DFT results

r2SCAN meta-GGA gives MgRh2B2 in Fddd an interband ε2 (3 eV) of 12 and an interband ε2 (5 eV) of 7.2.